Crystal; Symmetry; System; Method; Remark; Result
Cu-Al compound CuAl2; I4/mcm; vanadium atom occupying an aluminum lattice site; RPBE on r2SCAN geometries; -; magnetic moment of V 2.03 μB
amorphous In-Ga-Zn oxide (In:Ga:Zn = 2:3:1); -; "O atom (bonded to 1 In, 2 Ga and 1 Zn; 3.98 Å from the defect) at an O vacancy (charge +2; the missing O was bonded to 4 In; nearest metals In at 2.0 Å, In at 2.3 Å, In at 2.3 Å, In at 2.4 Å and Ga at 3.8 Å)"; HSE06 on r2SCAN geometries; "such values missed their lab check; a learned potential made the glass; includes a lasting rearrangement of the glass"; quadrupole coupling C_Q of ¹⁷O 3.41 MHz
H:Si(100)-2×1 with both atoms of every dimer singly terminated; -; "reaction Si-H* + Ge2H6 → Si-GeH3* + GeH4 (ligand exchange on a hydrogen-ended surface; GeH3 = germyl), 1.18 nm² supercell"; r2SCAN+rVV10; -; "H-Ge distance at the transition state (a bond that the reaction forms) 1.72 Å; Ge-Si distance at the transition state (a bond that the reaction forms) 2.97 Å; Si-H distance at the transition state (a bond that the reaction breaks) 1.78 Å; Ge-Ge distance at the transition state (a bond that the reaction breaks) 2.86 Å; lower bound on the transition state's imaginary frequency 418 cm-1"
Ni2Si (nickel silicide); Pnma; Mn(Si) center, element-rich limits at μ_i = μ_i(pure element) or where a vacancy formation energy reaches zero, other compounds neglected; PBEsol on r2SCAN geometries; not checked against measurements; "solution energy (Ni-rich, Mn from bulk Mn) -0.06 eV; solution energy (Si-rich, Mn from bulk Mn) 1.82 eV"
SiMe3Cl adsorbed on Ge(111), with one Cl on each top Ge atom; -; undissociated, 0.80 molecules/nm²; r2SCAN+rVV10; not checked against measurements; adsorption energy (negative if bound) -0.30 eV
amorphous InGaZnO_x (In/Ga/Zn molar ratio 1/1/2); -; "O atom (bonded to 1 Ga and 2 Zn; 3.40 Å from the defect) at interstitial H (charge -1; as H on metal; nearest metals Zn at 1.6 Å, Ga at 1.8 Å, Zn at 2.9 Å, Ga at 3.0 Å and Ga at 3.3 Å)"; HSE06 on r2SCAN geometries; "such values missed their lab check; a learned potential made the glass; usually not the lowest form at this charge; includes a lasting rearrangement of the glass"; quadrupole coupling C_Q of ¹⁷O -4.84 MHz
the reaction SiBr3Cl* → SiBr2Cl* + Br* on Mo/Si-terminated tetragonal MoSi2(110); -; -; rev-vdW-DF2; "this method missed its lab check; the barrier may be too low, as DFT didn't follow the whole path"; "activation barrier from the adsorbed reactant 0.24 eV; energy of the transition state relative to the gas-phase reactant -2.23 eV"
m-HfO2; -; S(O)-V(Hf) complex, charge -1, spin 1/2, on the O site with 3 Hf at a mean 2.08 Å, about C1 symmetry, nucleus: O with 3 Hf at 2.06 to 2.11 Å, 3.11 Å from the atom with the most spin; HSE06; this charge is never the stable one; net p spin on the atom (in its PAW sphere) 0.024 electrons
interstitial oxygen near the interface between amorphous Al2O3 and the underlying amorphous SiO2; -; in a-Al2O3, 3.4 Å from interface 1, nearest neighbours 1 O + 1 Si (q = +1) and 2 Si (q = -2); HSE06; "one site in one model; includes a wider rearrangement of the stack; the defect moves or rebonds away from this site; not converged with the cell's size; an unsure charge correction; this method missed its lab check; includes rebonding"; mass-weighted displacement ΔQ between the charge states (0/-2) 22.7 amu^½ Å
W; Im-3m; randomly distributed substitutional Ta on W sites, c = 6.0/100 per lattice site; PBEsol; -; density of states at the Fermi level 0.42 states/(eV atom)
outward diffusion of O at the Cu(100) surface; -; the most weakly bound atom of an adsorbed layer of 5.1 O atoms/nm² (3 per cell), with the others left on the surface, from its most stable site 2.15 to 4.3 Å deep to that up to 2.15 Å deep; rev-vdW-DF2; "not checked against measurements; not the effective barrier, as the route passes a lower minimum that would trap the atom"; energy of the saddle point relative to the starting site (without zero-point energy) 0.29 eV
zero-bias junction of w-Al0.67Sc0.33N(0001) with Ti-terminated TiN(111) on both sides; -; 8 cation planes thick, ordered alloy with zigzag chains of the rarer cation, rock-salt TiN strained to fit the film, abrupt single-domain model, with Hf in place of all the outermost cations at its top interface; r2SCAN+rVV10; "not checked against measurements; the electrode is strained by up to 5.6%; such voltages were far off in lab checks, mostly with the wrong sign"; built-in voltage (top electron barrier minus bottom, at zero displacement field) -0.30 V
amorphous In-Ga-Zn oxide (In:Ga:Zn = 3:1:1); -; "In atom (neighbours O at 2.06, 2.06, 2.10, 2.13 and 2.33 Å; nearest metal Ga at 3.00 Å), defect-free, quenched sample 5"; LAK ΔSCF on r2SCAN geometries; "not checked against measurements; a learned potential made the glass"; core-level In 3d binding-energy shift (relative to its element's mean in the defect-free film) -0.06 eV
the reaction Si2H6* → 2 SiH3* on Si-terminated C54-TiSi2(111) precovered with 1.7 C6H6 per nm²; -; 1.82 nm² cell; harmonic transition-state theory on RPBE//rev-vdW-DF2; "the saddle is mainly another motion than the bond's breaking; further bonds break past the saddle"; "log10 of the backward rate constant in s⁻¹ (300 °C, per site at unit coverages) 8.5; log10 of the reaction probability per collision from the gas (300 °C, if the layer doesn't block it) -8.7"
GaP; F-43m; recoiling P atom, bonded to 4 Ga, 144-atom cell at 0 K, kicked along [-0.2 -1 -0.57], 29° from pointing at a bonded neighbour, on a line that passes 1.1 Å from the Ga atom 2.1 Å ahead, one trajectory after a recoil of 20.6 eV; r2SCAN molecular dynamics; may be off, as a trajectory didn't conserve energy well; "potential energy over the perfect crystal's (at 4 fs) 1.59 eV; potential energy over the perfect crystal's (at 5.04 fs) 2.61 eV; potential energy over the perfect crystal's (at 8.38 fs) 7.26 eV; potential energy over the perfect crystal's (at 12.45 fs) 9.61 eV; potential energy over the perfect crystal's (at 17.02 fs) 6.18 eV; potential energy over the perfect crystal's (at 25.97 fs) 7.33 eV"
a single Hf adatom on Ru(0001), with a full layer of H in fcc hollows; -; -; rev-vdW-DF2; "the same calculation in r2SCAN+rVV10 missed its lab check on barriers; the adatom is metastable, as it's lower once it enters or rearranges the surface; it may sink or react before it hops"; hopping diffusion barrier in the easiest direction 0.540 eV
uncovered (110) face of molybdenum; -; O atom (bonded to C) of intact adsorbed Co(CO)3(NO), at a coverage of 0.89/nm²; PBEsol ΔSCF on r2SCAN+rVV10 geometries; "not checked against measurements; a charge-transfer final state, so the main line may lie higher"; core-level O 1s binding-energy shift (relative to O bonded to C in gaseous Co(CO)3(NO), after adding the adsorbate-free surface's work function) -2.90 eV
transition state 2 for aqueous-phase rupture of the Si–Ge bond by H₂O in a SiH2(GeH3)-GeH3 cluster representing SiGe; -; "4 further explicit waters, in pure water, direct path with no adduct; at this point: 2 H transfers"; ωB97M-V/SMD//B3LYP-D4; -; "intrinsic atomic orbital charge on the central Si 0.88 e; intrinsic atomic orbital charge on the leaving Ge -0.12 e"
Ti(NH2)2I2 + NH3 → Ti(NH2)3I + HI (gas-phase protonolysis); -; -; PW6B95-D3(BJ)//ωB97X-D3(BJ); the same calculation in ωB97M-V missed its lab check on transition metals' reaction enthalpies; reaction enthalpy at 298 K 70.7 kJ/mol
TaN (tantalum nitride); P-62m; Ga(N) center; optB86b-vdW on r2SCAN geometries; "not checked against measurements; may not be converged with the cell's size"; solution energy (against bulk Ga and N2) 7.79 eV
4H-SiC; -; Mg(Si)-Si(C) complex, 4H polytype, charge +1, spin 1/2, on the hexagonal site of Si and the quasi-cubic site of C, about Cs symmetry, nucleus: Si with 3 C at 1.86 to 1.89 Å and 1 Si at 2.47 Å, 2.47 Å from the atom with the most spin, mean of 2 alike; r2SCAN on HSE06 geometries; "this charge is never the stable one; the isotropic part lacks core polarization"; "isotropic ²⁹Si hyperfine coupling a -113 MHz; axial ²⁹Si hyperfine coupling b (A∥ = a + 2b) -22.2 MHz"
amorphous In-Ga-O with In:Ga = 3:1; -; O atom (bonded to 3 In at 2.03 to 2.08 Å), quenched structure 8, no defects; r2SCAN; "such values missed their lab check; a learned potential made the glass"; "quadrupole coupling C_Q of ¹⁷O 6.38 MHz; field-gradient asymmetry η 0.17"
low quartz (SiO2); -; C(O)-Na(i) complex, charge 0, spin 1/2, about C1 symmetry, nucleus: O with 2 Si at 1.61 to 1.62 Å, 2.8 Å from the atom with the most spin; r2SCAN on HSE06 geometries; -; "quadrupole coupling eQVzz/h of ¹⁷O -4.96 MHz; net spin on the atom (in its Voronoi cell) 0.026 electrons"
amorphous InGaZnO_x (In/Ga/Zn molar ratio 1/3/6); -; "Zn atom (bonded to 5 O; 3.51 Å from the defect) at an O vacancy holding one H (charge -1; as H on metal; the missing O was bonded to 1 Ga and 2 Zn; nearest metals Ga at 1.8 Å, Zn at 1.9 Å, Zn at 2.5 Å, Ga at 2.9 Å and Zn at 3.4 Å)"; HSE06 on r2SCAN geometries; "such values missed their lab check; a learned potential made the glass; it may ionize in a larger cell; metals trap two of the electrons, and in HSE06 such forms are almost never as stable as charge +1"; quadrupole coupling C_Q of ⁶⁷Zn 17.8 MHz
uncovered (111) face of platinum; -; S atom (bonded to H and C, and to Pt of the surface) of intact adsorbed EtSH, at a coverage of 0.94/nm²; PBEsol ΔSCF on r2SCAN+rVV10 geometries; its lab check passed, but had no case like this; core-level S 2p3/2 binding energy (from the Fermi level, calibrated to one measured line) 163.43 eV
hafnon (HfSiO4); -; Ti(Hf)-H(i) complex, charge 0, spin 1/2, about C1 symmetry, nucleus: Ti with 8 O at 2.03 to 2.33 Å, part of the defect and with the most spin; PBEsol on HSE06 geometries; "transition-metal guests' couplings missed their lab check; the orbital term is left out, and may be large"; axial ⁴⁷Ti hyperfine coupling b (A∥ = a + 2b) 17.2 MHz
monoclinic Ga2O3; -; F(O)-Li(Ga) complex, charge 0, spin 1/2, on the Ga site with 4 O at a mean 1.84 Å and the O site with 3 Ga at a mean 1.91 Å, about C1 symmetry, nucleus: O with 2 Ga at 1.89 to 2.02 Å and 1 Li at 1.95 Å, with the most spin; HSE06; -; net p spin on the atom (in its PAW sphere) 0.678 electrons
oxygen at an interstitial site near the junction of orthorhombic-phase Hf0.5Zr0.5O2(100) and amorphous SiO2; -; 3.0 Å into the orthorhombic Hf0.5Zr0.5O2 from interface 2, bonded to 1 Hf + 2 Zr at charge +1, bonded to 1 Hf + 2 Zr at charge -2, Fermi level at the VBM of orthorhombic Hf0.5Zr0.5O2, against O2 molecules; r2SCAN; "one site in one model; the defect moves or rebonds away from this site; not checked against measurements"; formation energy (charge 0) 1.12 eV
bare Ag(111); -; ordered monolayer of the phosphonic acid C11H26NO3P (R-PO(OH)2 → RPO3H* + ½ H2, R = 11-aminoundecyl), 4.63 molecules per nm², 1 per cell; optB88-vdW on rev-vdW-DF2 geometries; "this kind of calculation missed its lab check; such changes were mostly too negative; noisy by about 0.05 eV"; change in work function on coating -1.64 eV
polar orthorhombic (Pca21) Hf0.5Zr0.5O2; -; (101) film at +1% biaxial strain, one quasi-random Hf16Zr16O64 cell, uniform polarization reversal through the tetragonal structure; r2SCAN; not checked against measurements; "switching barrier 54.9 meV per formula unit; spontaneous polarization (half the charge switched along c) 49.3 μC/cm²"
hydroxylated SnO2(110) surface of rutile carrying 4.7 terminal plus 4.7 bridging OH per nm²; -; "In atom (in C2H6In; bonded to 2 C, and to 2 O of the surface) of the adsorbed product of the step O-H* + InMe3 → O-InMe2* + CH4, at a coverage of 0.78/nm²"; HSE06 ΔSCF on r2SCAN+rVV10 geometries; "not checked against measurements; the product may have lower forms"; core-level In 3d5/2 binding-energy shift (relative to In bonded to 3 C in gaseous InMe3) -0.58 eV
dissociation of adsorbed SiBrCH3 into adsorbed SiCH3 and adsorbed Br on the Si-terminated (021) surface of ZrSi2 (c < a < b setting); -; -; harmonic transition-state theory on rev-vdW-DF2; this method missed its lab check on barriers; "log10 of the forward rate constant in s⁻¹ (200 °C) 10.6; log10 of the forward rate constant in s⁻¹ (300 °C) 11.0; log10 of the forward rate constant in s⁻¹ (400 °C) 11.2; log10 of the backward rate constant in s⁻¹ (300 °C, per site at unit coverages) 3.6"